Computed values

hydroxylated (101) face of α-cristobalite SiO2 with 4.9 OH nm⁻² present as single silanols, band of the torsion of OH bonded to Si (one mode per cell) at the reacting site after the step O-HfCl3* + N2H4 → O-HfCl2(NHNH2)* + HCl (earlier: HfCl4 binds at O-H and loses Cl as HCl), 1.6 nm² cell; DFT (PBEsol) (remark: not checked against measurements; the product may have lower forms); IR intensity per cell from the dynamic dipole normal to the surface: 3.4 km/mol
Si(001)-2×1 with adsorbed H on all spectator sites, band of the antisymmetric B-H stretch of BH2 bonded to Ge and Si (one mode per cell) at the reacting site after the step BH3(g) → BH2* + H* (at the two atoms of one dimer (bare Si and bare Ge)), 2.4 nm² cell; DFT (PBEsol) (remark: not checked against measurements; the product may have lower forms); IR intensity per cell from the dynamic dipole normal to the surface: 0.0 km/mol